diamond-cubic Ge, As_i, defect charge of -1 by PBEsol (remark: from a small supercell, whose images affect the defect strongly; the host's gap nearly or wholly closes in this functional) -> smallest eigenvalue of the on-site force-constant matrix of As 5.9 eV/Å², middle eigenvalue of the on-site force-constant matrix of As 7.9 eV/Å², largest eigenvalue of the on-site force-constant matrix of As 14.1 eV/Å²
diamond cubic Si, As_Si, defect charge of +1 by PBEsol -> on-site IFC of As (isotropic) 11.8 eV/Å²
zinc blende GaP (F-43m, no. 216), As_Ga, neutral charge state by PBEsol (remark: from a small supercell, whose images affect the defect strongly; the force constants are rough) -> on-site IFC of As (isotropic) 8.8 eV/Å²
BN (F-43m), As on B's site, charge +1, 1 unpaired electron by PBEsol (remark: from a small supercell, whose images affect the defect strongly) -> smallest eigenvalue of the on-site force-constant matrix of As 30.7 eV/Å², middle eigenvalue of the on-site force-constant matrix of As 45.0 eV/Å², largest eigenvalue of the on-site force-constant matrix of As 45.0 eV/Å²
zinc-blende AlP (F-43m), As on Al's site, charge +2 by HSE06 -> on-site IFC of As (isotropic) 14.1 eV/Å²
bixbyite In2O3 (Ia-3, no. 206), As_i, defect charge of +3 by HSE06 (remark: rough, as an atom is too loosely held to be harmonic) -> smallest eigenvalue of the on-site force-constant matrix of As 26.1 eV/Å², middle eigenvalue of the on-site force-constant matrix of As 26.1 eV/Å², largest eigenvalue of the on-site force-constant matrix of As 30.7 eV/Å²
α-Ga2O3, As_O, defect charge of -1 by r²SCAN -> smallest eigenvalue of the on-site force-constant matrix of As 13.8 eV/Å², middle eigenvalue of the on-site force-constant matrix of As 27.1 eV/Å², largest eigenvalue of the on-site force-constant matrix of As 34.4 eV/Å²
4H-SiC, As_C, 4H, C(h) site, q = +1 by HSE06 -> smallest eigenvalue of the on-site force-constant matrix of As 27.0 eV/Å², middle eigenvalue of the on-site force-constant matrix of As 27.3 eV/Å², largest eigenvalue of the on-site force-constant matrix of As 27.3 eV/Å²
zinc blende BP (F-43m, no. 216), As_B, q = +1, spin S = 1/2 by PBEsol (remark: from a small supercell, whose images affect the defect strongly) -> smallest eigenvalue of the on-site force-constant matrix of As 19.0 eV/Å², middle eigenvalue of the on-site force-constant matrix of As 19.0 eV/Å², largest eigenvalue of the on-site force-constant matrix of As 19.6 eV/Å²
β-Si3N4 (P63/m, no. 176), As_N, site N 6h, charge 0, relaxed off-site As by r²SCAN -> smallest eigenvalue of the on-site force-constant matrix of As 9.8 eV/Å², middle eigenvalue of the on-site force-constant matrix of As 23.1 eV/Å², largest eigenvalue of the on-site force-constant matrix of As 35.0 eV/Å²
wurtzite GaN (P63mc, no. 186), As_N, neutral charge state by HSE06 -> smallest eigenvalue of the on-site force-constant matrix of As 21.9 eV/Å², middle eigenvalue of the on-site force-constant matrix of As 21.9 eV/Å², largest eigenvalue of the on-site force-constant matrix of As 22.6 eV/Å²
rock salt MgO, As_O, charge-neutral, 1 unpaired spin by r²SCAN -> smallest eigenvalue of the on-site force-constant matrix of As 19.1 eV/Å², middle eigenvalue of the on-site force-constant matrix of As 23.2 eV/Å², largest eigenvalue of the on-site force-constant matrix of As 23.2 eV/Å²
zinc blende GaAs by HSE06 -> on-site IFC of As (isotropic) 11.9 eV/Å²
cassiterite (SnO2), As_Sn, defect charge of +1 by r²SCAN -> smallest eigenvalue of the on-site force-constant matrix of As 22.7 eV/Å², middle eigenvalue of the on-site force-constant matrix of As 24.7 eV/Å², largest eigenvalue of the on-site force-constant matrix of As 32.8 eV/Å²
cubic diamond (C), As_i, net charge: +1, number of unpaired electrons: 2 by HSE06 (remark: from a small supercell, whose images affect the defect strongly) -> smallest eigenvalue of the on-site force-constant matrix of As 46.5 eV/Å², middle eigenvalue of the on-site force-constant matrix of As 57.1 eV/Å², largest eigenvalue of the on-site force-constant matrix of As 63.4 eV/Å²
corundum (Al2O3), As_Al, defect charge of +2 by PBEsol -> smallest eigenvalue of the on-site force-constant matrix of As 34.7 eV/Å², middle eigenvalue of the on-site force-constant matrix of As 37.7 eV/Å², largest eigenvalue of the on-site force-constant matrix of As 37.7 eV/Å²